compound; space group; method; remark; mixing enthalpy with respect to P63/mmc Cs3AuO and P63/mmc Cs3AgO [meV/atom]
Cs6AgAuO2; P-6m2; AM05; doubtful: it includes the strain energy of another functional's geometry; 1.268